According to r2SCAN meta-GGA, the 121Sb Mössbauer effect in Au$_6$InSb$_2$Sr in Cmcm has an antimony isomer shift referenced to InSb of -1.20 mm/s, a Mössbauer quadrupole coupling of antimony of 4.34 mm/s, a principal EFG component V$_{zz}$ at the Sb site of -9.91 ×10²¹ V/m² and an electric field gradient asymmetry η at the antimony nucleus of 0.23.
According to r²SCAN+rVV10, the 121Sb Mössbauer effect in F$_{10}$OReSb in Cmmm has an antimony isomer shift referenced to InSb of 9.69 mm/s, a Mössbauer quadrupole coupling of antimony of -5.52 mm/s, a principal EFG component V$_{zz}$ at the Sb site of 12.6 ×10²¹ V/m² and an electric field gradient asymmetry η at the antimony nucleus of 0.02.